First-principles data

Calculations on intermetallic BaMgAg₂Al (I4̄m2) with LAK yield a DOS within ~0.2 eV of EF of 0.526 states/eV per atom.